First-principles data

Crystal	Space group	System	Functional	Remark	Result	measured
Ca2MnI6	-	cobalt substituting for manganese in a sheet, 1 of 4 replaced	HSE12s	-	calculated max. energy gap near EF 4.004 eV; calculated energy of the lowest unoccupied state relative to the highest occupied state 4.004 eV; cell spin magnetic moment 18 μ_B; largest atomic spin magnetic moment 4.618 μ_B	-
rhombohedral Sc4RhPd2Ag	R-3m, No. 166	(10-10) surface, 4.0 Å thick	r2SCAN+D3(BJ)	doubtful: it includes the strain energy of another functional's geometry	surface energy 1.7 J/m²	-
trigonal Hf2Ti3N4	P-3m1, No. 164	oxygen substituting for nitrogen (site 2 of 2), 1 of 16 replaced	r2SCAN	-	cell length a 3.099 Å; length of lattice vector c 12.43 Å; doped-site bond distance d_avg, averaged over the 6 nearest neighbours 2.281 Å; relative change in volume per atom 0.211 %	-
hexagonal YCr6Ge6	P6/mmm, No. 191	(10-11) surface, 7.7 Å thick	r2SCAN	doubtful	work function φ 4.5 eV	-
monoclinic K2Rh2SeS3	Cm, No. 8	-	HSE06	-	calculated bandgap energy 2.1 eV	-
RbLi2F3	Immm	(100) surface, 3.8 Å film	r2SCAN	-	E_vac − E_VBM 7.2 eV	-
cubic HfNH	F-43m, No. 216	(1 1 0) surface, 8.7 Å thick	PET-OMAD-S+D3(BJ) (machine-learned potential)	-	surface energy 2.3 J/m²	-
B1 ThC	-	(0 0 1) surface, 5.3 Å thick	r2SCAN	-	calculated bandgap energy 0.0 eV	bulk ThC (Fm-3m): band gap 0 eV (a metal, no gap)
orthorhombic TiVO4	Pmma, No. 51	-	PBEsol	-	volume 11 Å3/atom	-
trigonal Hf6ZrNbN8	P3m1, No. 156	-	r2SCAN	-	cell length a 3.119 Å; length of lattice vector c 21.78 Å	-
orthorhombic Co3Pt3Ni2	Immm, No. 71	-	PET-OMat-S (machine-learned potential)	-	formation energy from the elements -0.1 eV per atom	-
tetragonal ThIrSi3	I4mm, No. 107	neutral silicon on the iridium site, 25 atoms per supercell	PBEsol	-	average DOS within approximately ±0.4 eV of the Fermi level 0.468 states/eV per atom	-
tetragonal W3Mo2Si10	I4/mmm, No. 139	antimony substituting for silicon (site 2 of 5), dopant: Sb, 10%	r2SCAN	-	cell length a 3.245 Å; length of lattice vector c 40.14 Å; doped-site bond distance d_avg, averaged over the 10 nearest neighbours 2.852 Å; relative change in volume per atom 5.211 %	-
SiAsS	-	sheet	SG4	-	E_vac − E_CBM 3.5 eV	-
tetragonal Fe5CoNi4	P4/mmm, No. 123	-	PBEsol	-	elastic modulus C13 170.2 GPa; elastic modulus C33 315.4 GPa; elastic modulus C44 139.9 GPa; largest atomic spin magnetic moment 2.586 μ_B; Poisson's ratio (Hill) 0.298; longitudinal sound speed in the polycrystalline material 6.155 km s⁻¹	-
rhombohedral RbLaSe2	R-3m, No. 166	(11-20) surface, 13.2 Å thick	r2SCAN	-	surface energy 0.6 J/m²	-
fluorite-type PtSn2	-	copper substituting for platinum, dopant: Cu, 25%	r2SCAN	-	cell length a 6.480 Å; doped-site bond distance d_avg, averaged over the 8 nearest neighbours 2.789 Å; relative change in volume per atom -0.198 %	-
hexagonal Ti4BiN2S	P-6m2, No. 187	zirconium substituting for titanium (site 1 of 2), 1 of 16 replaced	r2SCAN	-	energy of substitution 0.0 eV	-
Ga2Ge2O7	C2/m	(010) surface, 4.3 Å film	HSE12	-	E_vac − E_CBM 3.7 eV	-
monoclinic Cu2ZnSiS3Te	Cm, No. 8	-	r2SCAN	-	formation energy from the elements -0.5 eV per atom	-
cubic SnPtGe	F-43m, No. 216	neutral vacant tin site, 24 atoms per supercell	HSE06	-	average DOS within approximately ±0.4 eV of the Fermi level 0.293 states/eV per atom	-
1T-ZrTe2	P-3m1, No. 164	sodium substituting for zirconium, 1 of 9 replaced	HSE06+D3(BJ)	-	energy of substitution 3.3 eV	-
trigonal In8P4As3Sb	P3m1, No. 156	selenium substituting for arsenic (site 3 of 3), 1 of 9 replaced	r2SCAN+SOC	doubtful: it includes the strain energy of another functional's geometry	energy of substitution 0.3 eV	-
trigonal U2PN2	P-3m1, No. 164	antimony substituting for phosphorus, 1 of 6 replaced	BEEF-vdW	doubtful: it includes the strain energy of another functional's geometry	energy of substitution 1.7 eV	-